Calculated properties

Crystal & Symmetry & Case & Method & Result \\
\hline
Ge3N4 & P31c & neutral Li interstitial, 28-atom cell, Ge-rich & PET-MAD-S 1.6+D3(BJ) (machine-learned potential) & ΔE_f -1.72 eV \\
ScTaB2 & Pmn21 & - & revPBE & density of states within about 0.2 eV of the Fermi energy 0.502 states/eV per atom \\
HfTaSe4 & - & Cl on the Se site (next to 1 Hf and 2 Ta) in a sheet, dopant: Cl, 4.17% & DFT (PBE) & out-of-plane distance between the outermost atoms 3.446 Å; average distance from the impurity site to the 3 nearest atoms 2.739 Å; ΔA_atom/A_atom 0.086 % \\
thortveitite-type Sc2Si2O7 & - & (110) face, slab thickness = 10.1 Å & DFT-LDA & EA 3.39 eV \\